- amorphous gallium-zinc oxide (1:2 Ga:Zn), Zn atom (neighbours O at 1.88, 1.90 and 1.92 Å; nearest metal Ga at 3.08 Å; 2.07 Å from the defect) at an O vacancy with one H 2.1 Å away (charge 0; as H on metal; the missing O was bonded to 1 Ga and 3 Zn; the metals nearest to the vacant site are Ga at 1.7 Å, Zn at 2.1 Å, Zn at 2.4 Å, Zn at 2.4 Å and Zn at 3.3 Å): r²SCAN (remark: not checked against measurements; a learned potential made the glass; it may ionize in a larger cell; the isotropic part lacks core polarization; this form is never the stable one in HSE06) isotropic part of the ⁶⁷Zn hyperfine interaction 7.6 MHz, ⁶⁷Zn hyperfine principal value (smallest in magnitude) 4.3 MHz, ⁶⁷Zn hyperfine principal value (intermediate in magnitude) 6.1 MHz, largest-magnitude ⁶⁷Zn A-tensor principal component 12.3 MHz